Simulation summary

PBE+U run on MoNi₅O₈ (C2/m, monoclinic) finished: lattice constant a = 19.48 Å, lattice constant b = 6.057 Å, lattice constant c = 5.194 Å, β of the conventional cell = 99.60 °
rev-vdW-DF2 run on GeBi₂Sb₂Te₇ (P-3m1, trigonal) finished: lattice constant a = 4.347 Å, lattice constant c = 23.76 Å, density = 6.948 g/cm³, mean distance to the nearest neighbour = 3.060 Å, shortest distance from Bi to its first shell of neighbours = 3.075 Å, longest distance from Bi to its first shell of neighbours = 3.255 Å